Computed values

According to r²SCAN ΔSCF on r²SCAN+rVV10 geometries, a surface Zr atom (bonded to 6 O, and to O of the adsorbate; 1.3 Å below the adsorbate-free surface's top heavy atom) beside intact adsorbed H2O2 on hydroxylated monoclinic ZrO2 (-111) facet with 4.5 μ-OH groups per nm² (surface coverage 0.75 nm⁻²) (remark: its lab check passed, but had no case like this; at best metastable, as a reacted form is lower; a bond of the surface opens; less sure for a transition metal in a compound) has a XPS chemical shift of Zr 3d5/2 from the substrate component of 0.32 eV, an initial-state term of ΔEB(Zr 3d5/2) relative to the substrate line of 0.22 eV and a core-hole screening contribution to the Zr 3d5/2 BE shift relative to the substrate signal of 0.10 eV.